First-principles data

| formula | case | theory | remark | result |
|---|---|---|---|---|
| α-cristobalite SiO2(101) with 4.9 single silanols per nm² | reaction OH* + AcOH → OAc* + H2O (surface group's replacement), 1.63 nm² cell | rev-vdW-DF2//r2SCAN+rVV10 | not checked against measurements | pre-reaction adsorption energy (negative = energetically favorable) -0.91 eV; reaction energy after byproduct desorption, relative to the separated reactants 0.02 eV; net energy change for adsorption plus surface reaction, starting from separated reactants and excluding product desorption -0.40 eV; energy change on desorption of the product molecule (adsorbed → gas) 0.42 eV |
| H/Si(100)-(2×1) with one H at each end of every dimer | reaction Si-H* + La(iPrCp)3 → Si-La(iPrCp)2* + iPrCpH (ligand exchange on a hydrogen-ended surface), 1.18 nm² surface cell | rev-vdW-DF2//r2SCAN+rVV10 | not checked against measurements | pre-reaction adsorption energy (negative = energetically favorable) -1.03 eV; reaction energy after byproduct desorption, relative to the separated reactants 0.59 eV; overall reaction energy at the most favourable site found (isolated reactants → isolated products) 0.48 eV; net energy change for adsorption plus surface reaction, starting from separated reactants and excluding product desorption 0.02 eV; energy change on desorption of the product molecule (adsorbed → gas) 0.57 eV |
| non-crystalline Al₂O₃ with 7.2 surface OH per nm² | reaction O-H* + TiCl4 → O-TiCl3* + HCl (first ligand exchange), surface cell area 1.11 nm² | r2SCAN+rVV10 | not checked against measurements; one patch of a glass that a learned potential made | ΔE_ads before reaction (negative if bound) -1.60 eV |
| TiN(111) surface with every next-layer N site occupied by NH | reaction N-H* + AlMe2(OiPr) → N-AlMe(OiPr)* + CH4 (first ligand exchange), surface cell area 0.93 nm² | RPBE//r2SCAN+rVV10 | not checked against measurements | ΔE_ads before reaction (negative if bound) 0.19 eV; net reaction energy including product desorption, from separated reactants to separated products -1.18 eV; E_rxn with the gaseous product still adsorbed, relative to the separated reactants -1.09 eV; energy needed to release the adsorbed product into the gas phase -0.09 eV |